DFT results

B3LYP-D4/C-PCM predicts that aqueous Si(CH3)2-O in the ring Si(CH3)2O(SiH2O)2 (before any attack on the bond shown by the dash) has a distance between the central Si and the leaving O of 1.667 angstrom.
B3LYP-D4/C-PCM gives the first transition state in the aqueous cleavage of the Si-O bond of SiH3-OSiH3 (a cluster model of hydrogen silsesquioxane) by water (3 further explicit waters, in pure water, associative path; at this point: Si-O forms and 2 H transfers) a distance between the central Si and the leaving O of 1.861 angstrom, an abs(ν_imag) of 298 1/cm, a forming Si–O bond distance of 1.847 angstrom and a bond angle between the attacking and departing groups of 173 degrees.